Calculated properties

Formula & Symmetry & Case & Method & Remark & Result \\
\hline
B4 MgSe & - & neutral Mg_Se center, periodic cell with 36 atoms & r2SCAN & doubtful: a label or description may not fit the structure that was computed & average outward breathing displacement of the defect's nearest neighbours 0.306 Å; largest atomic shift in the host crystal 2.193 Å \\
NaSrBi & - & (10-10) film, about 7 Å thick (on the ordered crystal's own axes), with Ba for the outermost Sr & PBEsol & - & EA 2.49 eV \\
trigonal In4P2AsSb & P3m1 & Ge_In center (next to 3 P and 1 Sb), substituted fraction x = 1/16 & SCAN+rVV10 & doubtful: the moment doesn't fit the electron count, so bands are partly filled on this k-mesh & M_tot per cell 0.667 Bohr magnetons; largest atomic spin magnetic moment 0.083 Bohr magnetons \\
monoclinic ordered Sr0.2Ca0.8S(100) surface & C2/m & 11.6 Å thick film & r2SCAN & - & ionization energy 4.63 eV \\
hexagonal WMo3S4Te4 & P-6m2 & Se_S center (next to 3 Mo), substituted fraction x = 1/16 & sX-LDA & - & computed E_LUMO − E_HOMO 0.000 eV \\
monoclinic Ta2NbMo2S10 & Cm & isolated sheet, 1L nanosheet & BEEF-vdW & - & density of states within about 0.2 eV of the Fermi energy 0.433 states/eV per atom \\
monoclinic ZrTiV2Mo4N8 & C2/m & - & HSE06 & - & density of states within about 0.4 eV of the Fermi energy 0.330 states/eV per atom; alloy formation enthalpy from the P2/m parent compounds ZrVMo2N4 and TiVMo2N4 7.127 meV atom⁻¹ \\
TiPd4 & I4/m & (110) surface, 8.7 Å film & vdW-DF-cx & - & density of states within about 0.2 eV of the Fermi energy 0.742 states/eV per atom \\
PtAu3 & C2/m & neutral Pt vacancy, 32-atom cell & PBEsol & - & density of states within about 0.4 eV of the Fermi energy 0.333 states/eV per atom \\
trigonal Rb2LiCoCl6 & P-3m1 & - & PBEsol & - & C33 33.26 GPa; C44 2.72 GPa; Hill-averaged Poisson ratio 0.282; polycrystalline longitudinal sound velocity 2.702 km/s; transverse elastic wave velocity in the polycrystal 1.490 km/s; Debye temperature (elastic) 171.2 K \\
VCoNi2 & P4/mmm & - & r2SCAN & - & volume per atom 10.7 A^3/atom \\
monoclinic Ge2Si3C3 & Pm & - & r2SCAN & - & lattice parameter along the a axis 4.793 Å; cell length b 3.136 Å; c-axis lattice parameter 6.927 Å; density ρ 4.236 g/cm³; mean nearest-neighbor separation 1.866 Å; avg. distance from Si to its 2 NNs 1.909 Å \\